DFT results

According to HSE06, a configurationally random alloy of CuxAg1−xGaSe2 (x = 0.75) (space group I-42d) has a calculated Eg of 1.31 eV.
According to r2SCAN+rVV10, IrAg2Cl6 (space group R-3) has a calculated Eg of 0.00 eV.
At the r2SCAN+rVV10 level, AcHICl (space group R3m) shows a calculated Eg of 4.32 eV.
At the HSE06 level, a random alloy of Ga0.25Sc0.75TaO4 (space group P2/c) shows a calculated Eg of 5.48 eV.
According to r2SCAN, CuAg2PS4 (space group I-4) has a calculated Eg of 1.51 eV.
At the HSE06 level, a configurationally random alloy of LuxY1−xVO3 (x = 0.375) (space group Pnma) shows a calculated Eg of 2.43 eV.
At the HSE06 level, a configurationally random alloy of BxGa1−xP (x = 0.923) (space group F-43m) shows a calculated Eg of 1.87 eV.
At the r2SCAN level, PZT 50/50 (space group I4mm) shows a calculated Eg of 2.61 eV.
According to r2SCAN+rVV10, TlH2SI (space group Pmma) has a calculated Eg of 2.55 eV.
At the r2SCAN+rVV10 level, MgCaBr4 (space group C2/m) shows a calculated Eg of 4.76 eV.
At the HSE06 level, a random alloy of LaV0.75Fe0.25O3 (space group P21/c) shows a calculated Eg of 1.85 eV.
At the HSE06 level, a configurationally random alloy of CuInxB1−xSe2 (x = 0.125) (space group I-42d) shows a calculated Eg of 2.40 eV.
At the r2SCAN level, PtFe2Ba3O9 (space group C2/m) shows a calculated Eg of 0.00 eV.
At the HSE06 level, a configurationally random alloy of GaTe1−xSx (x = 0.886) (space group P6_3/mmc) (remark: The cell didn't keep the structure that is given, since the atoms of one kind of site moved 0.13 Å together, so its values are those of a distorted form) shows a calculated Eg of 2.25 eV.
According to HSE06, a random alloy of HfO1.875Se0.125 (space group P21/c) has a calculated Eg of 3.91 eV.
At the HSE06 level, a configurationally random alloy of Ag1.125Cu1.875PS4 (space group Pmn2_1) shows a calculated Eg of 2.30 eV.
At the HSE06 level, a configurationally random alloy of Ca(VxRh1−x)2O4 (x = 0.75) (space group P2_1/c) shows a calculated Eg of 2.65 eV.
At the HSE06 level, a configurationally random alloy of ZrxNb1−xO2 (x = 0.625) (space group P2_1/c) shows a calculated Eg of 1.26 eV.
According to HSE06, a configurationally random alloy of SnxGe1−xO2 (x = 0.738) (space group P4_2/mnm) has a calculated Eg of 2.87 eV.
At the HSE06 level, a configurationally random alloy of (GaxLu1−x)2O3 (x = 0.979) (space group C2/m) shows a calculated Eg of 4.18 eV.
At the HSE06 level, a configurationally random alloy of GaP1−xNx (x = 0.077) (space group F-43m) shows a calculated Eg of 1.92 eV.
At the HSE06 level, a configurationally random alloy of InxGa1−xSe (x = 0.104) (space group P-6m2) shows a calculated Eg of 1.75 eV.
According to HSE06, a configurationally random alloy of AgIn(Te1−xSex)2 (x = 0.625) (space group I-42d) has a calculated Eg of 0.89 eV.
According to r2SCAN, In4GeS4 (space group Pa-3) has a calculated Eg of 1.62 eV.
At the r2SCAN+rVV10 level, Be2PbTl2F8 (space group R-3m) shows a calculated Eg of 5.00 eV.
According to HSE06, a configurationally random alloy of (NixMg1−x)2V2O7 (x = 0.375) (space group P2_1/c) has a calculated Eg of 4.13 eV.
At the HSE06 level, a configurationally random alloy of Ta2V0.5Cr0.5O6 (space group P4_2/mnm) shows a calculated Eg of 1.20 eV.
According to HSE06, a random alloy of In5.333Sc0.667WO12 (space group R-3) has a calculated Eg of 3.93 eV.
According to HSE06, a configurationally random alloy of Ca(LuxAl1−x)2O4 (x = 0.75) (space group Pnma) has a calculated Eg of 5.44 eV.
At the HSE06 level, a configurationally random alloy of Ca3SrIrO6 (space group R-3c) shows a calculated Eg of 1.34 eV.
At the r2SCAN+rVV10 level, Mg3Cu2Cl8 (space group C2/m) shows a calculated Eg of 3.23 eV.
According to HSE06, a configurationally random alloy of PbxMn1−xS (x = 0.25) (space group Fm-3m) has a calculated Eg of 1.77 eV.